Computed values

Q: What does r2SCAN+rVV10 give for Cu_2 supported on α-cristobalite SiO2(101) at a surface NH2 coverage of 4.9 nm⁻² (minimum-energy piled-up or vertical arrangement) (remark: the surface is metastable, as it has a lower form)?
A: The shortest Cu-Cu distance within the cluster is 2.26 Å, the shortest distance to a surface N atom is 2.05 Å, the net Bader charge on the cluster is -0.09 e, the net Hirshfeld spin moment on the cluster is 0.0 μB and the adhesion energy against the free cluster frozen in this shape (positive if bound) is 1.70 eV.

Q: What does r2SCAN+rVV10 give for a 3-atom Cu cluster on the bare α-Al2O3(0001) surface (energetically best arrangement flat on the substrate) (remark: the flat form isn't level)?
A: The shortest Cu-Cu distance within the cluster is 2.28 Å, the shortest distance to a surface O atom is 2.02 Å, the net Bader charge on the cluster is -0.02 e, the net Hirshfeld spin moment on the cluster is 0.6 μB and the adhesion energy against the free cluster frozen in this shape (positive if bound) is 3.38 eV.